HSE06 on r²SCAN geometries run on low-density non-crystalline InGaZnO4 (mass density 5.53 g/cm³), O atom (bonded to 2 Ga and 1 Zn; 3.66 Å from the defect) at an O vacancy holding one H (charge -1; as H on metal; the missing O was bonded to 1 Ga and 3 Zn; nearest metals Zn at 2.0 Å, Ga at 2.2 Å, Zn at 2.5 Å, Zn at 2.5 Å and Zn at 2.7 Å) (remark: such values missed their lab check; a learned potential made the glass; it may ionize in a larger cell; metals trap two of the electrons, and in HSE06 such forms are almost never as stable as charge +1) finished: nuclear quadrupole coupling constant C_Q of ¹⁷O = 5.28 MHz